First-principles data

formula, symmetry, case, theory, remark, result
reaction Ru(CH2CHCHCH2)(PhEt)* → Ru(CH2CHCHCH2)* + PhEt* on Ru(0001) precovered with 5.0 O per nm², -, "1.59 nm² cell, PhEt: ethylbenzene", r2SCAN+rVV10//rev-vdW-DF2, the same calculation in rev-vdW-DF2 missed its lab check on clean surfaces' barriers; a pose with a barely broken bond is lower; an adsorbed state may be short-lived, activation barrier relative to the adsorbed reactant 0.18 eV
monoclinic indium gallium zinc oxide (InGaZnO4), #10, "vacancy–W complex (V(Ga)–W(In)), Ga and Zn ordered in rows, charge -1, spin 1/2, on the In site with 6 O at a mean 2.19 Å, about C1 symmetry, nucleus: Zn with 4 O at 1.96 to 2.01 Å, 3.62 Å from the atom with the most spin", DD-PBE0 on HSE06 geometries, sensitive to the k-mesh; the isotropic part lacks core polarization, a_iso(⁶⁷Zn) 5.15 MHz; ⁶⁷Zn anisotropic hyperfine constant b (A∥ = a + 2b) 0.28 MHz
GaAlSb2, P-4m2, "C on Ga's site, an ordered alloy", HSE06 hybrid DFT, "spin-orbit coupling matters here, and is left out; this method missed its lab check", (+/0) thermodynamic transition level above the valence band edge 0.64 eV; donor ionization energy (+/0) 0.45 eV; acceptor ionization energy (0/-) 0.93 eV; (0/-) thermodynamic transition level below the conduction band edge 0.16 eV
gallium mononitride (GaN), -, "Cu replacing Ga (Cu(Ga)), defect conc. 1E20/cm³, zero charge, 2 unpaired e⁻, directional avg.", r2SCAN + T-matrix and Boltzmann transport, "this method missed its lab check; leaves out scattering by the defect's spin or reorientation; rough, as its electronic state depends on the k-points", LTC at 300 K with a 20 nm boundary MFP 17.3 W m-1 K-1; LTC at 300 K with a 100 nm boundary MFP 38.9 W m-1 K-1; LTC at 300 K with a 1000 nm boundary MFP 71.2 W m-1 K-1
Ga-Zn-O in the amorphous phase (Ga:Zn at. ratio 1:5), -, "O atom (neighbours Ga at 1.85 Å (which has 4 O), Zn at 1.97 Å (4 O), Zn at 2.01 Å (4 O), Zn at 2.03 Å (3 O); 3.35 Å from the defect) at an O vacancy (charge 0; the missing O was bonded to 4 Zn; nearest metals Zn at 1.5 Å, Zn at 1.7 Å, Zn at 2.4 Å, Zn at 2.9 Å and Zn at 3.0 Å)", LAK with a full core hole on r2SCAN geometries, such values missed their lab check; a learned potential made the glass; includes a lasting rearrangement of the glass, O K-edge absorption onset shift relative to the same atom without the defect -0.20 eV; E_centroid(with defect) − E_centroid(without defect) for the same atom's O K-edge absorption -0.02 eV
anatase cell of 16 TiO2 units with 1 Y and 1 Sb occupying Ti positions, -, "most stable configuration found, fully relaxed cell, C2 symmetry, ideal anatase axes with a ≤ b", DFT-LDA, "the same calculation in r2SCAN+rVV10 missed its lab check; the cell is polar, so this may be a frozen ferroelectric's response", soft-mode wavenumber along a 247 1/cm; soft-mode frequency (E ∥ b) 247 1/cm; soft-mode frequency ωs in the c direction 304 1/cm; soft-mode dielectric strength normalised to the sum over all polar phonons (E ∥ a) 0.14; Δε_soft/ε_ion along b 0.14; relative weight of the soft mode in the phonon part of the permittivity (E ∥ c) 0.16
pristine MgO(100) surface, -, "ligand transfer O* + Hacnac → O-H* + acnac* (acnac = 4-iminopent-2-en-2-olate), which hands acnac to a top Mg atom (originally bonded to 5 O), in-plane supercell area: 1.41 nm2", r2SCAN+rVV10, not checked against measurements; the ligand ends on another atom, ΔE_rxn (separated reactants → product) -0.88 eV
gas-phase formation of TaH3I2 and AlH2I from TaH2I3 and AlH3 via ligand exchange, -, -, CCSD(T)//ωB97X-D3(BJ), not checked against measurements, reaction enthalpy ΔHr (298 K) 4.1 kJ mol⁻¹
clean Si(001)-2×1, -, "band of the rock of PH2 bonded to Si (one mode per cell) at the reacting site after the step PH3(g) → PH2* + H* (at the two atoms of one dimer (bare Si and bare Si)), 2.4 nm² cell", r2SCAN+rVV10, not checked against measurements; the product may have lower forms, absolute IR intensity A per cell (E-field perpendicular to the surface) 2.1 km/mol
gaseous BMe2(Me-amd), -, "name: (N,N'-dimethylacetamidinato)dimethylborane", CCSD(T)//ωB97X-D3(BJ), not checked against measurements; the ion is at best metastable; a dipole-bound anion wouldn't show in this basis, adiabatic electron affinity (EA_a) -0.64 eV
α-AlF3(01-12) at its fivefold site, -, "ligand transfer F* + HI → I* + HF, which hands I to a top Al atom (originally bonded to 5 F), 1.92 nm² cell", ωB97M-V//r2SCAN+rVV10, not checked against measurements, "energy of the most strongly bound state found relative to the separated reactants -1.07 eV; ΔE_reaction, most strongly bound state found to noninteracting products 1.55 eV"
"HfO2(-111) (monoclinic, clean surface)", -, "band of the Si-Cl stretch of Cl bonded to Hf and Si (mixed with the symmetric Si-Cl stretch of Cl bonded to Si; skeletal bend at Si bonded to three Cl and O; one mode per cell) at the reacting site after the step SiCl4 → SiCl3* + Cl*, slab model with a cell area of 1.3 nm²", DFT (PBEsol), the product may have lower forms, mean length of the bonds involved in the stretch 2.087 Å
the gas-phase oxidative addition Rh(acac)(cod) + CH3CH2I → Rh(C2H5)(acac)(cod)I, -, "acac: acetylacetonate, cod: 1,5-cyclooctadiene", transition-state theory with Eckart tunneling on ωB97M-V//ωB97X-D3(BJ), this method missed its lab check on rates; may be far slower at low pressure; backside and radical paths weren't searched, "log₁₀ reaction probability per collision (100 °C, high-pressure limit) -25.6; log₁₀ reaction probability per collision (200 °C, high-pressure limit) -21.5; log₁₀ reaction probability per collision (300 °C, high-pressure limit) -18.8; log₁₀ reaction probability per collision (400 °C, high-pressure limit) -16.9"
pristine In0.5Ga0.5As(110), -, "Mo atom (bonded to 2 O and 2 Cl, and to As of the surface) of intact adsorbed MoO2Cl2, adsorbed at a surface density of 0.69 × 10¹⁴ per cm²", HSE06 ΔSCF on r2SCAN+rVV10 geometries, "not checked against measurements; the alloy is an ordered stand-in; less sure, as electrons probably drifted into a level that the hole pulls down; less sure for a transition metal in a compound", Mo 3d5/2 XPS chemical shift vs. Mo bonded to 2 O and 2 Cl in MoO2Cl2 vapor -3.65 eV
In at the Rh(111)/α-quartz SiO2(0001) coincidence interface with O-terminated SiO2, -, "areal solute density 1/0.81 nm⁻², commensurate 13:4 surface cells, θ = 13.9°, ε(SiO2) = -1.5%, -1.5%", DFT (PBEsol), "not checked against measurements; an idealized interface, with no sites tried inside the SiO2", "lowest segregation energy, referenced to a substitutional site in bulk Rh (negative values favour segregation) -1.11 eV"
3C-carborundum, -, "N at an interstitial site (N(i)), μ_tot(q = +2) = 1 μB, μ_tot(q = +1) = 0 μB", DD-r2SCAN, "the spin is unsure; a lower electronic state was found; such barriers missed their lab check, and real ones can be far lower", "classical barrier for electron capture at charge state +2 (configuration-coordinate diagram) 1.15 eV; Eb (Marcus), electron capture, q = +2 1.14 eV; height of the crossing point above the initial-state minimum in the configuration coordinate diagram, hole capture at q = +1 0.00 eV; non-radiative hole-capture barrier by Marcus theory, starting from charge state +1 0.00 eV"